Simulation summary

clean W(110) surface, surface W atom (bonded to 10 W, and to Ti of the adsorbate; 0.1 Å below the adsorbate-free surface's top heavy atom; W-W 2.63 to 3.27 Å, W-adsorbate Ti 3.26 Å) beside the adsorbed product of the step Ti(NMe2)4 → Ti(NMe2)3* + NMe2*, coverage = 0.88/nm2
functional: PBEsol ΔSCF on r2SCAN+rVV10 geometries
remark: its lab check passed, but had no case like this; the product may have lower forms
W 4f7/2 core-level binding energy (CLBE, Fermi-level reference, aligned to one measured peak): 31.04 eV
W 4f7/2 BE shift from the substrate signal: -0.35 eV

hafnium zirconate (HfZrO₄) (Cmmm, No. 65), Ga at the Zr position (Ga(Zr))
functional: r²SCAN
no. of unpaired e⁻ (charge +2): 1
no. of unpaired e⁻ (charge 0): 1
no. of unpaired e⁻ (charge -1): 0.0
local magnetic moment on the Ga atom in charge state +2, within its PAW sphere: -0.01 Bohr magnetons

amorphous SiO₂ film surface with an areal OH density of 4.1/nm², reaction O-H* + Hf(NMe2)4 → O-Hf(NMe2)3* + HNMe2 (Hf(NMe2)4 = tetrakis(dimethylamido)hafnium) at a full inhibitor layer of 1,2,4-triazole (bound by triazole + OH* → C2H2N3* + H2O; 3.4 per nm²), 1.45 nm² slab cell, gas phase at 10 Pa
functional: transition-state theory on r2SCAN+rVV10
remark: not checked against measurements; a higher saddle may lie on the way; an unconfirmed saddle; one patch of a glass that a learned potential made; other bonds change too; the slab has a lower form; with estimated vibrations
base-10 logarithm of the per-site net rate in s⁻¹ at 150 °C, assuming no competing reactions: -4.5
base-10 logarithm of the per-site net rate in s⁻¹ at 250 °C, assuming no competing reactions: -4.6
base-10 logarithm of the per-site net rate in s⁻¹ at 350 °C, assuming no competing reactions: -4.6

Ir self-diffusion along the Σ5 (310)[001] symmetric tilt grain boundary in fcc Ir
functional: GGA-PBEsol
remark: the same calculation in r2SCAN missed its lab check
migration activation energy of Ir monovacancies along [001]: 1.40 eV
migration activation energy of Ir monovacancies along [1-30]: 1.50 eV
E_m(Ir_i) along [001], self-interstitial: 0.46 eV
E_m(Ir_i) along [1-30], self-interstitial: 0.38 eV